Calculated properties

We ran rev-vdW-DF2 on the reaction NH3* + F* → NH2* + HF* on Mo(321) precovered with 7.2 F per nm² (1.11 nm² cell) (remark: this method missed its lab check on clean surfaces' barriers) and found that its activation barrier from the separately adsorbed reactants is 1.38 eV and its energy of the transition state less that on the clean surface, both relative to the gas is 0.67 eV.

We ran optB88-vdW//rev-vdW-DF2 on the conversion of adsorbed CCHC(C)CHO and adsorbed oxygen into adsorbed CCHC(C)CO and adsorbed OH on Ru(10-11) (remark: the same calculation in rev-vdW-DF2 missed its lab check) and found that its activation barrier from the separately adsorbed reactants is 1.66 eV.